Calculated properties

At the HSE06 on r2SCAN geometries level, an In atom (bonded to 5 O; 3.37 Å from the defect) at an O vacancy holding one H (charge +1; as H on metal; the missing O was bonded to 2 In and 1 Zn; nearest metals Zn at 1.9 Å, In at 2.2 Å, In at 2.5 Å, Zn at 3.2 Å and In at 3.2 Å) in a-In-Zn-O (cation ratio In:Zn = 5:1) (remark: such values missed their lab check, which had only other elements; a learned potential made the glass) shows a ¹¹⁵In quadrupolar coupling constant C_Q of -230 MHz.
At the LAK on r2SCAN geometries level, an In atom (bonded to 5 O and 1 H; to 5 O without the defect; 2.38 Å from the defect) at two interstitial H from a split H2 (charge 0; as one H on metal and a hydroxyl; the metals nearest to either H are In at 1.9 Å, In at 2.4 Å, Ga at 2.4 Å, In at 2.5 Å and In at 2.9 Å) in amorphous In-Ga oxide (In:Ga = 3:1) (remark: such values missed their lab check, which had only other elements; a learned potential made the glass) shows a ¹¹⁵In quadrupolar coupling constant C_Q of 247 MHz.
According to DFT-r2SCAN, an In atom (with a share of the trapped electrons; neighbours O at 2.12, 2.13, 2.22 and 2.25 Å; nearest metal In at 2.85 Å; 1.96 Å from the defect) at an O vacancy (charge 0; the missing O was bonded to 3 In and 1 Zn; nearest metals In at 2.0 Å, In at 2.1 Å, In at 2.5 Å, Zn at 2.8 Å and In at 3.0 Å) in amorphous In-Zn oxide (In:Zn = 2:1) (remark: such values missed their lab check, which had only other elements; a learned potential made the glass; it may ionize in a larger cell; the sign means little, as η is near 1) has a ¹¹⁵In quadrupolar coupling constant C_Q of 171 MHz and a quadrupole asymmetry parameter η of 0.91.
At the DFT-r2SCAN level, an In atom (bonded to 6 O; 3.85 Å from the defect) at an O vacancy (charge +2; the missing O was bonded to 4 In; nearest metals In at 2.3 Å, In at 2.4 Å, In at 2.5 Å, In at 2.8 Å and In at 3.0 Å) in a-In-Ga-O (cation ratio In:Ga = 2:1) (remark: such values missed their lab check, which had only other elements; a learned potential made the glass; the sign means little, as η is near 1) shows a ¹¹⁵In quadrupolar coupling constant C_Q of -260 MHz and a quadrupole asymmetry parameter η of 0.94.